DFT results

At the HSE06-D3(BJ)//r²SCAN+rVV10 level, the etch step (*Si)2(*SiCl)SiCl + HCl(g) → (*Si)(*SiCl)SiCl2 + *SiH (HCl breaking the Si-Si back bond; biaxially strained by +2%) on Si(100)-(2×1), with one Cl on each dimer atom (1.23 nm² cell) (remark: not checked against measurements) shows a reactant adsorption energy (negative if bound) of -0.16 eV and a ΔE_rxn from isolated reactants to product of 0.07 eV. At the RPBE//r²SCAN+rVV10 level, the etch step (*O)2SiF2 + NH3(g) → (*O)SiF2(NH2) + *OH (NH3 breaking the Si-O back bond; once the site has reacted with 1 HF) on OH-terminated amorphous SiO2 (4.1 OH nm⁻²) (at the Si that starts bonded to F at 1.57, F at 1.58, O at 1.59 and O at 1.61 Å, whose 1.59 Å bond breaks, 1.45 nm² cell) (remark: not checked against measurements; one patch of a glass that a learned potential made; one site of one small amorphous model; the surface is metastable, as it has a lower form) shows a reactant adsorption energy (negative if bound) of -0.34 eV.